Simulation summary

DFT-r2SCAN predicts that Be₂Ru₂Y [I4/mmm] (spin-unpolarized) has an E_form of -0.18 eV/atom.